Simulation summary

r2SCAN run on PtNi [P213] (remark: doubtful: the cell is unstable against strain in DFT) finished: G_VRH = 14.90 GPa, E_VRH = 43.63 GPa, elastic stiffness coefficient c11 = 217.4 GPa, elastic stiffness coefficient c12 = 193.1 GPa, elastic stiffness coefficient c44 = 17.08 GPa, Hill-averaged Poisson ratio = 0.464
rVV10 run on trigonal Cl6CrInSn [P3, No. 143] finished: G_VRH = 7.46 GPa, E_VRH = 19.98 GPa, elastic stiffness coefficient c11 = 49.65 GPa, elastic stiffness coefficient c12 = 25.48 GPa, elastic stiffness coefficient c13 = 9.32 GPa, elastic stiffness coefficient c33 = 22.17 GPa